At the r2SCAN level, tin arsenide (SnAs) (P63/mmc) (remark: doubtful) shows an average Fermi velocity of 9.767 10⁵ m/s.